At the HSE06 (relaxed in HSE06) level, N_O in amorphous In-Ga oxide (In:Ga = 1:1) (site mean) (remark: a learned potential made the glass; not checked against measurements, and a related check on crystals missed) shows a reaction energy E$_{r}$ for occupying the vacant O site from ½N$_{2}$ (charge state going from 0 to -1, electron chemical potential at the CBM, negative if downhill) of 0.31 eV and a reaction energy E$_{r}$ for occupying the vacant O site from ½N$_{2}$ (charge state going from +2 to -1, electron chemical potential at the CBM, negative if downhill) of 0.11 eV.

At the ωB97M-V//ωB97X-D3(BJ) level, the gas-phase protolysis NbBr5 + HI → NbBr4I + HBr shows a κ$_{Eck}$ at 100 °C for the highest-lying TS of 1.2, a κ$_{Eck}$ at 200 °C for the highest-lying TS of 1.1, a κ$_{Eck}$ at 300 °C for the highest-lying TS of 1.1 and a κ$_{Eck}$ at 400 °C for the highest-lying TS of 1.1.

At the optB88-vdW//rev-vdW-DF2 level, the reaction cyclo[C(CH3)(SiCl2)CHCHCHCH]* → (MeCp)* + SiCl2* on Si-terminated ZrSi2(021) (axes c < a < b) (remark: the same calculation in rev-vdW-DF2 missed its lab check) shows a transition-state energy relative to the adsorbed reactant of 0.69 eV.

At the r²SCAN+rVV10 level, HfO$_{2}$:Al (Pca2₁, 6.25% cation-site substitution, 1.56% of O sites vacant for charge balance) (in-plane lattice fixed to the polar phase's (001) plane at -3% biaxial strain, most stable orientation of this phase, one Hf$_{30}$Al$_{2}$O$_{63}$ special quasirandom structure) shows a crystal volume per cation-sublattice site of 32.40 Å3 and a mean of the two in-plane normal stresses (positive in tension) of -4.8 GPa.

According to HSE06//r²SCAN+rVV10, the reaction NH2(surface) + HCl(g) → Cl(surface) + NH3(g) on AlN(10-10), with one NH2 on each top Al and one H on each top N, after replacing 1.1 NH2 per nm² by Cl (0.93 nm² supercell) (remark: not checked against measurements) has an average ΔE of reaction over the coverage range from zero to the present coverage of -1.04 eV.

At the r²SCAN + a Boltzmann size-effect model level, V$_{3}$B$_{2}$ (P4/mbm, No. 127) (J ⟂ [10-1] within the (111) surface plane, single crystal, Fuchs-Sondheimer-type diffuse surfaces with p = 0) (remark: not checked against measurements; its bulk resistivity comes from a calculation that missed its lab check) shows a thin-film resistivity at 295 K and 5 nm thickness of 28.7 μΩ·cm, a thin-film resistivity at 295 K and 10 nm thickness of 20.2 μΩ·cm and a thin-film resistivity at 295 K and 20 nm thickness of 15.6 μΩ·cm.

At the detailed balance with unit sticking on optB88-vdW//rev-vdW-DF2 level, HCHO on the Si/Ti-terminated C54 TiSi$_{2}$(131) surface (a < b < c setting) (remark: the same calculation in rev-vdW-DF2 missed its lab check on binding energies) shows a log10 of the desorption rate constant in s⁻¹ at 200 °C of -6.8, a log10 of the desorption rate constant in s⁻¹ at 300 °C of -2.7 and a log10 of the desorption rate constant in s⁻¹ at 400 °C of 0.2.

At the harmonic transition-state theory on r²SCAN+rVV10//rev-vdW-DF2 level, SiHF$_{2}$(a) → SiHF(a) + F(a) on the Si-terminated (112) face of the tetragonal polymorph of MoSi$_{2}$ (remark: the same calculation in rev-vdW-DF2 missed its lab check on barriers; the saddle is mainly another motion than the bond's breaking) shows a base-10 logarithm of the forward reaction rate constant in s⁻¹ at 200 °C of 8.0, a base-10 logarithm of the forward reaction rate constant in s⁻¹ at 300 °C of 8.7, a base-10 logarithm of the forward reaction rate constant in s⁻¹ at 400 °C of 9.2 and a log10 k$_{b}$ (s⁻¹ per site, unit coverages) at 300 °C of 6.5.

According to DFT (r2SCAN), layered hexagonal (held flat) GaN with Zn on 16.7% of the cation sites and Zr on 16.7% of the cation sites (stress-free, one quasi-random Ga32Zn8Zr8N48 cell) (remark: not checked against measurements) has a lattice constant a of 3.395 angstrom and a lattice parameter c of 4.744 angstrom.

At the DFT (r2SCAN) level, the Σ9 (221)[1-10] symmetric tilt grain boundary in bcc Nb (remark: not checked against measurements) shows a W$_{sep}$ referenced to bulk-cut surfaces after relaxation of 3.70 J/m^2 and a bulk W$_{sep}$ on the GB planes of 4.95 J/m^2.

At the r²SCAN ΔSCF level, S on As's site in zinc-blende GaAs (F-43m) (charge +1, atom: Ga with 3 As at 2.44 Å and 1 S at 2.49 Å, 2.5 Å from the defect) (remark: such values missed their lab check, which had only other elements; one k-point can split like atoms by about 0.3 eV) shows a Ga 2p core-electron binding energy shift (ΔCEBE) relative to the pristine lattice of 0.63 eV, an initial-state Ga 2p binding-energy shift with respect to the pristine crystal of 0.55 eV and a screening contribution to the Ga 2p binding-energy shift with respect to the pristine crystal of 0.08 eV.

According to r²SCAN+rVV10, a free-standing (0001) film of 10 cation layers cut from layered hexagonal (P63/mmc) ZnO (indices defined for lattice constants 3.4, 3.4, 4.4 Å, nothing adsorbed) (remark: not checked against measurements) has a surface stress f$_{xx}$ (x along the 3.42 Å cell edge, tensile > 0) of 2.72 N/m, a surface stress ⊥ 3.42 Å cell edge (+ tensile, − compressive) of 2.69 N/m and an unsigned shear surface stress along the cell's 3.42 Å side of 0.01 N/m.

At the rev-vdW-DF2 level, the band of the bend of OH bonded to Si (mixed with the motion of the slab's own bonds; Si-O stretch of OH bonded to Si; 2 modes per cell) at the reacting site before the step O-H* + Ru(EtCp)(dmpd) → O-Ru(EtCp)* + Hdmpd (dmpd = 2,4-dimethylpentadienyl) on alpha-cristobalite SiO$_{2}$ (101) surface carrying 4.9 × 10¹⁴ single silanols/cm² (1.6 nm² surface cell) (remark: such values missed their lab check in r2SCAN+rVV10) shows an intensity-weighted harmonic frequency ΣI_iω_i/ΣI_i of 976 1/cm.

According to LAK on r²SCAN geometries, an In atom (bonded to 5 O; to 6 O without the defect; 3.52 Å from the defect) at an O vacancy holding one H (charge +1; as H on metal; the missing O was bonded to 1 In and 2 Ga; nearest metals In at 1.9 Å, Ga at 2.4 Å, Ga at 2.7 Å, Zn at 3.2 Å and Zn at 3.3 Å) in a-In–Ga–Zn–O with cation ratio In:Ga:Zn = 2:1:1 (remark: such values missed their lab check, which had only other elements; a learned potential made the glass) has a ¹¹⁵In quadrupole coupling C_Q (eQV_zz/h) of -202 MHz.

According to ωB97X-D3(BJ), gaseous InCl2(dmae) (name: dichloro(2-dimethylaminoethoxo)indium) has a zero-point energy E$_{ZP}$ of 4.049 eV.

At the r²SCAN-D4//ωB97X-D3(BJ) level, the gas-phase ion-pair formation e⁻ + SnPhCl3 → SnPhCl2⁺ + Cl⁻ + e⁻ (remark: not checked against measurements) shows a thermodynamic energy threshold E$_{thr}$ at 0 K of 7.56 eV.

At the r²SCAN+rVV10 level, isolated Nb atom on a suspended pristine 1T-ZrS$_{2}$ monolayer (remark: this method missed its lab check; may not be converged) shows an E$_{b}$ at the lowest-energy site, relative to the free atom (positive = bound) of 5.00 eV, a transition-state energy relative to the isolated atom, for passage through the sheet of -2.38 eV, a most favorable site energy measured from bulk niobium of 1.76 eV and a ΔE$_{TS}$ for passing through the sheet (ref. bulk Nb) of 4.38 eV.

At the PBEsol ΔSCF on r²SCAN+rVV10 geometries level, a B atom (in B2H6; bonded to 3 H, and to N of the surface) of reacted B2H6 (rearranged) on non-crystalline Si$_{3}$N$_{4}$ functionalized with NH$_{2}$ at 4.3 groups/nm² and NH at 4.3 groups/nm² (adsorbed at a surface density of 0.86 × 10¹⁴ per cm²) (remark: not checked against measurements; one small patch, and a learned potential made the glass; the surface is metastable, as it has a lower form; other products may be lower) shows a B 1s binding energy shift relative to B bonded to 4 H and B in gas-phase B$_{2}$H$_{6}$ of -3.51 eV.

At the DFT (PBEsol) level, monoclinic ZrO$_{2}$ (P21/c) alloyed with Y and Ta at 6.25% and 6.25% of the metal sites, respectively (unstressed, disorder represented by a single Zr$_{28}$Y$_{2}$Ta$_{2}$O$_{64}$ quasirandom cell) (remark: not checked against measurements) shows an energy relative to the polar orthorhombic Pca2_1 phase of -46.9 meV per formula unit.

At the DFT (LDA) level, In,Ta-codoped polar orthorhombic ZrO$_{2}$ (Pca2₁) with 12.5% In and 12.5% Ta on the cation sites (cell relaxed to zero stress, single Zr$_{24}$In$_{4}$Ta$_{4}$O$_{64}$ SQS, all units switched together through Pbcm, oxygen penetrating the cation planes) (remark: the same calculation in r2SCAN+rVV10 missed its lab check; real films switch at far lower fields) shows an intrinsic coercive field for forward switching, from the steepest slope of the energy path of 16.2 MV/cm and an E$_{c}$,int from the path's maximum slope, backward direction of 14.3 MV/cm.

At the r²SCAN + defect scattering theory level, off-center substitutional Cl at the Al site in Al$_{5}$Mo (R-3c, No. 167) (Wyckoff position 18e (Al)) (remark: not checked against measurements) shows a direction-averaged residual resistivity per atomic percent in the dilute limit of 24.4 μΩ cm per at.%, a dilute-limit defect resistivity per at.% for current along a of 27.3 μΩ cm per at.% and a c-axis residual resistivity per atomic percent in the dilute limit of 18.5 μΩ cm per at.%.

At the scalar-relativistic PBE0 level, a single gas-phase pair of neutral Cl and Nb atoms (unrestricted formalism, lowest electronic state obtained) (remark: unlike r2SCAN's) shows a N$_{α}$ − N$_{β}$ at R = 0.35 Å of 2, a N$_{α}$ − N$_{β}$ at R = 1.3 Å of 2, a N$_{α}$ − N$_{β}$ at R = 1.4 Å of 2, a N$_{α}$ − N$_{β}$ at R = 1.5 Å of 2 and a N$_{α}$ − N$_{β}$ at R = 1.6 Å of 2.

At the hybrid DFT (HSE06) level, rhenium at an interstitial site in c-Si (charge 0, spin 1/2, about D2 symmetry, nucleus: Si with 4 Si at 2.35 to 2.39 Å and 1 Re at 2.72 Å, 2.72 Å from the atom with the most spin, mean of 2 alike, the lower in isotropic coupling's size of 2 such) (remark: sensitive to the k-mesh; rough, as it's sensitive to the k-mesh; the isotropic part lacks core polarization) shows a ²⁹Si Fermi contact term of 13.0 MHz and an anisotropic ²⁹Si hyperfine constant b (A∥ = a + 2b) of -0.65 MHz.

According to DFT (r2SCAN), the Mn-O pair (Mn on Al's site and interstitial O) in Al (Fm-3m) (108-site supercell, 4.35 Å apart, sharing 1 host neighbour, O beside 4 Al) has a minimum O-Al distance of 1.87 angstrom.